DFT results

| formula | symmetry | theory | remark | heat of formation [eV atom⁻¹] |
|---|---|---|---|---|
| tetragonal PdBaGeSi2 | No. 107 | HSE06 | doubtful: it includes the strain energy of another functional's geometry | -0.6 |
| orthorhombic ReVMo2Te8 | No. 25 | r2SCAN+rVV10 | - | -0.2 |
| Fe2CoNiGe8 | Immm | r2SCAN | - | 0.1 |
| orthorhombic GaAlLa2 | No. 63 | PET-OMAD-S (machine-learned potential) | - | -0.6 |